DFT results

1. Cu7GaAl4 (space group P-1, triclinic), H interstitial defect: r²SCAN binding energy (BE) of one additional H atom -0.93 eV, change in cell volume induced by one extra hydrogen atom 4.6 Å3, change in total cell magnetisation on addition of one hydrogen atom 0.00 μB
2. NiRuS4 (space group P21/c), interstitial H: r²SCAN binding energy (BE) of one additional H atom -1.24 eV, change in cell volume induced by one extra hydrogen atom 5.8 Å3, change in total cell magnetisation on addition of one hydrogen atom 1 μB